First-principles data

| Compound | Symmetry | Method | Result |
|---|---|---|---|
| In<sub>4</sub>CdMgSe<sub>4</sub>S<sub>4</sub> | #216 | r2SCAN+rVV10 | net moment 0.00 μB per atom |
| Mo<sub>9</sub>FeCa<sub>10</sub>O<sub>40</sub> | #82 | r2SCAN+U | bulk modulus 85 GPa |
| Ga<sub>7</sub>MnGd<sub>8</sub>O<sub>24</sub> | #14 | DFT (r2SCAN) | volume 11.3 Å³ per atom |
| AgCu2TaSe4 | P-42m | DD-r2SCANH with spin-orbit coupling | excess of the least direct gap over the band gap by DD-r2SCANH 0.62 eV |
| NiAs-type AlAs(10-11) slab | - | DFT (r2SCAN) | work function 5.04 eV |
| AgLiKSbS<sub>4</sub> | #82 | hybrid DFT (HSE06) | calculated band gap 2.36 eV |
| Ca<sub>2</sub>Sr<sub>2</sub>Ba<sub>2</sub>CsH<sub>5</sub>S<sub>4</sub> | #139 | DFT (r2SCAN) | density 3.51 g/cm³; energy above competing phases 29 meV/atom; cohesive energy 3.73 eV/atom |
| Al<sub>2</sub>RuMg(1 1 0) slab | #225 | DFT (r2SCAN) | work function 3.87 eV |
| Sn<sub>2</sub>CoGe | #64 | DFT (r2SCAN) | largest atomic moment 0.91 μB; magnetisation 0.00 T; size of the spin polarisation at Fermi level 0.00 %; lead of parallel spins over the best other order -23 meV per magnetic atom |
| MgAgAs-type SnAuSc | - | DFT (PBEsol) | bulk modulus 102 GPa |
| NbAg<sub>8</sub>P<sub>7</sub>N<sub>16</sub>(1 0 0) slab | #5 | DFT (r2SCAN) | surface energy 1.71 J/m² |
| Pt<sub>2</sub>Ni<sub>2</sub>H(0001) slab | #166 | DFT (r2SCAN) | surface energy 1.21 J/m² |